{"compound": "adsorbate-free Mo (110) facet", "system": "C atom (bonded to H, O and C, and to 2 Mo of the surface) of intact adsorbed butanal, coverage 0.89 per nm²", "method": "r2SCAN ΔSCF on r2SCAN+rVV10 geometries", "remark": "its lab check passed, but had no case like this", "EB(C 1s) (EF = 0, calibrated to one experimental line) [eV]": 285.50}
{"compound": "adsorbed rhodium cluster of 5 atoms on clean RuO2(110)", "system": "lowest form found, unreacted with the surface", "method": "DFT (PBEsol)", "remark": "the same calculation in r2SCAN+rVV10 missed its lab check; includes a change of the slab's own moment; the slab's magnetism may be an artefact", "cluster binding energy per atom vs. separated adatoms on the surface (positive = bound) [eV]": 1.24, "detachment energy of one atom to an isolated adatom [eV]": 1.74}
{"compound": "Al7BN8", "space_group": "Cm", "system": "Ge on B's site, an ordered alloy", "method": "DD-RSH-CAM", "remark": "this method missed its lab check", "transition level ε(-/+) measured from the VBM [eV]": 4.57, "transition level ε(-/+) measured down from the CBM [eV]": 1.34}
{"compound": "dangling bond on Si back-bonded to one Ge, one O and one Si near the interface between SiO2 and Si0.5Ge0.5(001) strained to the Si lattice", "system": "0.7 Å into the Si0.5Ge0.5 from interface 2, total charge +1, reaction: Si-H → bare Si + H in a nearby bond", "method": "HSE06 hybrid DFT", "remark": "one path at one site in one model; the products have a lower arrangement; this method missed its lab check", "reverse activation energy [eV]": 0.22}
{"compound": "Li+Ga co-substituted rocksalt ZnO (cation-site fractions: 8.33% Li, 8.33% Ga)", "system": "stress-free, one quasi-random Zn40Li4Ga4O48 cell", "method": "r2SCAN+rVV10", "remark": "this method missed its lab check", "total energy difference with respect to the wurtzite phase [meV per formula unit]": 87.5}
{"compound": "low-density amorphous InGaZnO4 (5.24 g/cm³)", "system": "In atom (neighbours O at 2.09, 2.11, 2.16 and 2.34 Å; nearest metal Ga at 3.05 Å; 3.05 Å from the defect) with the most spin in its sphere at an O vacancy holding one H (charge 0; as H on metal; the missing O was bonded to 1 In, 1 Ga and 1 Zn; nearest metals Ga at 1.7 Å, Zn at 1.9 Å, Zn at 2.9 Å, In at 3.1 Å and In at 3.6 Å)", "method": "HSE06 on r2SCAN geometries", "remark": "not checked against measurements; a learned potential made the glass; it may ionize in a larger cell; this method's Ga and In couplings were 30 to 70% too small in two measured radicals; the isotropic part lacks core polarization", "isotropic part of the ¹¹⁵In hyperfine tensor [MHz]": 5091, "principal value of A(¹¹⁵In) with the smallest magnitude [MHz]": 5021, "principal value of A(¹¹⁵In) with the second-largest magnitude [MHz]": 5025, "A_max(¹¹⁵In) (hyperfine principal value of largest magnitude) [MHz]": 5226}
{"compound": "Mo(110)/m-HfO2(010)/Mo(110) stack with 5.6 extra O atoms per nm²", "system": "O vacancy (1.9 Å into the monoclinic HfO2(010) from the electrode's outer plane; nearest its centre are Mo at 2.0 Å, Hf at 2.0 Å and Hf at 2.1 Å) in a stack", "method": "PBEsol on r2SCAN geometries", "remark": "atoms' shifts narrowly missed their lab check; one small model of the interface", "defect-induced Mo 3d core-level binding energy shift (initial-state approximation, single atom at 3.5 Å from the defect centre, lower-valued of 2 groups there) [eV]": -0.05, "change in Mo 3d binding energy on introducing the defect (initial-state model, single atom, higher in value of 2 kinds of site 3.5 Å from the defect centre) [eV]": 0.01, "defect-induced O 1s XPS binding energy shift in the initial-state approximation, averaged over 2 atoms located 3.6 Å from the center of the defect [eV]": 0.00, "defect-induced initial-state Mo 3d core-level shift for one atom 3.6 Å from the defect center [eV]": 0.03}
{"compound": "Al(111) at zero adsorbate coverage", "system": "etch step Cl2(g) → 2 Cl (each on 1 Al) (Cl2 breaking its Cl-Cl bond), 1.10 nm² cell", "method": "r2SCAN+rVV10", "remark": "not checked against measurements; no saddle was found", "barrier height measured from the initial state of the reaction path [eV]": 0.00}